[rev-vdW-DF2] PbMoCSn (#156): density = 8.659 g/cm³, mean distance to the nearest neighbour = 2.344 Å, lattice constant a = 3.370 Å, lattice constant c = 25.38 Å, mean distance from the Mo site to its first shell of neighbours = 1.925 Å